Task: estimate the hybrid DFT (HSE06) result for the Ti interstitial (Ti_i) in m-hafnia (net spin 0 μB at charge +2 and 1 μB at charge +1) (remark: the spin is unsure; a lower electronic state was found; such values missed their lab check).
Answer: emission width at 0 K (electron capture at charge +2) 0.49 eV